P42/nmc-phase HfO2 with 3.12% La and 3.12% Gd cation substitution, compensated by vacancies on 1.56% of the O sites, fully relaxed Hf30LaGdO63 supercell, one special quasi-random structure / HSE06 on r2SCAN+rVV10 geometries (remark: not checked against measurements; the tetragonal cell is distorted, and is tetragonal only on average; 4f levels left out) / calculated electronic band gap (counting any defect levels) 5.89 eV
polar orthorhombic (Pca21) HfO2 with La on 6.25% of the cation sites and Mo on 3.12% of the cation sites, zero stress, one Hf29La2MoO64 SQS supercell, coherent switching, oxygen moving across the cation planes, Pbcm pathway / HSE06 on r2SCAN+rVV10 geometries / calculated electronic band gap (at the transition state) 3.12 eV
a 3-layer stack of GaS in AbbA BccB CaaC stacking, sites lettered from the bottom, anions in capitals / HSE06 on r2SCAN+rVV10 geometries (remark: not checked against measurements) / calculated electronic band gap 2.66 eV
layered hexagonal (held flat) GaN with B on 16.7% of the cation sites, clamped to the wurtzite phase's (0001) plane at +2% biaxial strain, one quasi-random Ga40B8N48 cell / HSE06 on r2SCAN+rVV10 geometries (remark: this method missed its lab check) / calculated electronic band gap (counting any defect levels) 2.73 eV